compound, system, theory, remark, result
interfacial As-vacancy–H complex in the coherently strained In0.5Ga0.5As/InP(001) heterostructure, "in the In0.5Ga0.5As, 0.8 Å away from interface 1", HSE06, one site in one model, "net spin moment (charge state -1) 1 μB; length of the H atom's shortest bond, to Ga (charge state -1) 1.587 Å; intrinsic atomic orbital (IAO) charge of the H atom (charge state -1) -0.12 e; largest Hirshfeld spin of one atom, on In (charge state -1) 0.28 μB"
Co-for-Pd substitution in suspended single-layer penta-PdS2, -, HSE06, "such sites, shapes and spins missed their lab check", "net spin moment (charge +1) 2 μB; distance from the Co atom to its nearest neighbour, S (charge +1) 2.26 Å; Bader charge of the Co atom (charge +1) 0.95 e; net spin moment (charge 0) 1 μB; distance from the Co atom to its nearest neighbour, S (charge 0) 2.24 Å; Bader charge of the Co atom (charge 0) 0.78 e"